DFT (r2SCAN) predicts that the H-Ti pair (H_i–Ti_Si) in β-silicon nitride (charge -1, Cs symmetry, local vibrational mode: the 8th highest of 8, mostly of atoms other than the defect's H, in a phonon gap) (remark: its lab check passed, but had no case like this; may lie within the host's longitudinal optical band) has a harmonic wavenumber ν̃ of 762 cm^-1.
PBEsol at r2SCAN's lattice gives Sb on Si's site next to interstitial Cl in diamond cubic Si (Fd-3m) (charge 0, C1 symmetry, local vibrational mode: the only one) (remark: may depend on the cell's size and k-points) a harmonic wavenumber ν̃ of 519 cm^-1.